Computed values

Co$_3$PtCu$_3$(11$\bar{2}$0) [R3m], 6.4 Å thick film
functional: EAM (force field)
surface energy: 2.15 J/m²

YHf5N6 [C2/m], (010) surface, 14.5 Å film
functional: BEEF-vdW
remark: doubtful: it includes the strain energy of another functional's geometry
surface energy: 3.02 J/m²

SrCa$_4$Mg(101) [P4/mmm], 11.6 Å thick film
functional: r2SCAN+SOC
remark: doubtful: it includes the strain energy of another functional's geometry
surface energy: 0.58 J/m²

AuIn(10$\bar{1}$0) [P6$_3$/mmc], 7.4 Å thick film
functional: LDA
remark: doubtful: it includes the strain energy of another functional's geometry
surface energy: 0.95 J/m²

orthorhombic CoSe$_2$(010), 14.3 Å thick film
functional: GGA-PBEsol
surface energy: 0.51 J/m²

Ti$_4$Ta$_4$W$_3$(110) [C2/m], 8.9 Å thick film
functional: GGA-PBEsol
surface energy: 2.72 J/m²

KNaTl2O2 [Cm], (010) surface, 3.5 Å film
functional: WC
remark: doubtful: it includes the strain energy of another functional's geometry
surface energy: 0.38 J/m²

SrAu2SnSe4 [I222], (010) surface, 11.8 Å film
functional: PET-MAD-S 1.6 (machine-learned potential)
surface energy: 0.28 J/m²

Ga2SSeTe [Cm], (010) surface, 9.7 Å film
functional: r2SCAN+D3(BJ)-ATM+SOC
remark: doubtful: it includes the strain energy of another functional's geometry
surface energy: 0.40 J/m²

CsLiMgS2 [I-4m2], (100) surface, 6.2 Å film
functional: SCAN+rVV10
remark: doubtful: it includes the strain energy of another functional's geometry
surface energy: 0.77 J/m²

ErFe2B2 [I4/mmm], (100) surface, 3.6 Å film
functional: r²SCAN
remark: doubtful: the cell isn't fully relaxed
surface energy: 2.02 J/m²

Pb$_3$CdSnTe$_5$(010) [Cm], 4.5 Å thick film
functional: vdW-DF2
remark: doubtful: it includes the strain energy of another functional's geometry
surface energy: 0.15 J/m²

Pd$_2$Ni(100) [I4/mmm], 4.1 Å thick film
functional: HSE06
remark: doubtful: it includes the strain energy of another functional's geometry
surface energy: 1.53 J/m²

Ca$_4$AlSn$_3$(101) [I4/mcm], 13.3 Å thick film
functional: r²SCAN
surface energy: 0.83 J/m²

Y2PtTe [R3m], (11-20) surface, 10.3 Å film
functional: GGA-PBEsol
surface energy: 1.11 J/m²

Sr2MgSb2 [Cmc21], (100) surface, 4.7 Å film
functional: SCAN+rVV10
remark: doubtful: it includes the strain energy of another functional's geometry
surface energy: 0.78 J/m²

Cr$_3$Al$_4$(100) [I4/mmm], 6.0 Å thick film
functional: AM05
remark: doubtful: it includes the strain energy of another functional's geometry
surface energy: 2.49 J/m²

Ir3CuZn4 [I4/mmm], (100) surface, 8.4 Å film
functional: GGA-PBEsol
surface energy: 1.82 J/m²

Sc$_2$Zr$_2$O$_7$(010) [C2/m], 4.4 Å thick film
functional: rSCAN
remark: doubtful: it includes the strain energy of another functional's geometry
surface energy: 1.25 J/m²

YbFe$_4$Ge$_2$(100) [P4$_2$/mnm], 3.5 Å thick film
functional: HSE03
remark: doubtful: it includes the strain energy of another functional's geometry
surface energy: 1.37 J/m²

MoAl$_4$(100) [I4/m], 16.4 Å thick film
functional: TM
remark: doubtful: it includes the strain energy of another functional's geometry
surface energy: 2.21 J/m²

La3Zn2Al [P4/mmm], (110) surface, 5.2 Å film
functional: GGA-PBEsol
surface energy: 0.92 J/m²

BaPtAl$_2$(11$\bar{2}$0) [R3m], 4.4 Å thick film
functional: optB88-vdW
remark: doubtful: it includes the strain energy of another functional's geometry
surface energy: 0.93 J/m²

Hf$_5$CN$_4$(110) [C2/m], 6.0 Å thick film
functional: HSE06
remark: doubtful: it includes the strain energy of another functional's geometry
surface energy: 2.84 J/m²